DFT results

Task: estimate the TASK result for W on In's site near the interface of amorphous Al2O3 on bixbyite In2O3(001) (3.7 Å into the bixbyite In2O3 from interface 1) (remark: one site in one model; shallow levels aren't counted).
Answer: energetically favoured defect charge with the Fermi level at the VB edge of bixbyite-type In₂O₃ 3 e and lowest-energy charge state when the Fermi level lies at the conduction band edge of bixbyite In₂O₃ 2 e